formula & system & theory & smallest bond length between F of the adsorbate and Pt of the surface [Å] & max. Pt-F bond length (adsorbate) [Å] \\
\hline
PtF$_6$* on Si-terminated PtSi(011) (b < a < c) at a preadsorbed Pt coverage of 17.7 nm⁻² & surface cell area 1.58 nm² & rev-vdW-DF2 & 2.18 & 2.03 \\